First-principles data

We ran DFT-PBE on Na₂FeCdAs₂ in P4̄m2, #115 and found that its calculated bandgap energy is 0.00 eV.

We ran SevenNet-0+D3(BJ) (machine-learned potential) on Ga₃AlIn₂N₆ in P31m, #157 and found that its formation energy is -0.54 eV atom⁻¹.

We ran DFT-PBE on a Nb substitutional on Ti in Ba₂TiRuO₆ in P4/mmm, #123 (on 1 of 4 sublattice sites) and found that its lattice parameter a is 4.030 Å, its unit-cell edge length c is 8.092 Å, its average distance from the impurity site to the 6 nearest atoms is 2.003 Å and its volume change per atom is 1.284 %.

When the rock-salt titanium monocarbide(001) surface in Fm3̄m, #225 (t_film = 12.9 Å) is calculated with vdW-DF-C09, the calculated bandgap energy is 0.00 eV.

When Sb2SeTe2 in Pm is calculated with PET-OMat-S (machine-learned potential), the formation energy is -0.18 eV atom⁻¹.

When the ordered Ta₀.₅Nb₀.₅C(112̄0) surface in P6̄m2, #187 (t_film = 7.4 Å) is calculated with DFT-PBEsol (remark: doubtful: it includes the strain energy of another functional's geometry), the γ_surf is 2.59 J/m2.

We ran DFT (LDA) on Zn3CdSe4 in P-43m (remark: doubtful: it includes the strain energy of another functional's geometry) and found that its formation energy is -0.60 eV atom⁻¹.

When ordered PbSe₀.₈Te₀.₂ in C2/m, #12 is calculated with HSE06@PBE, the calculated largest gap near E_F is 0.636 eV and the calculated occupied-unoccupied gap is 0.636 eV.

We ran DFT (LDA) on a Bi substitutional on Si in silicon dioxide (SiO₂) in P6₃22, #182 (on 1 of 12 sublattice sites) and found that its cell spin magnetic moment is 1 Bohr magnetons and its max. atomic spin moment m_s is 0.142 Bohr magnetons.

When a (111)-oriented film of nickel (Ni) (ca. 12 Å thick, outermost nickel exchanged for copper) is calculated with DFT-PBEsol, the net spin moment is 0.37 Bohr magnetons per atom.

When an ultrathin sheet of BiSbTe₃ is calculated with WC (remark: doubtful: it includes the strain energy of another functional's geometry), the formation energy is -0.12 eV atom⁻¹.

When a Si substitutional on In (4-fold site) in In₂CS in P3m1, #156 (at a (0001) biaxial strain of +1% (ordered structure's axes), site fraction 1/18) is calculated with DFT-PBEsol, the lattice parameter a is 3.828 Å, the unit-cell edge length c is 6.551 Å, the mean distance between the dopant and the closest atom is 1.799 Å and the volume change per atom is -0.550 %.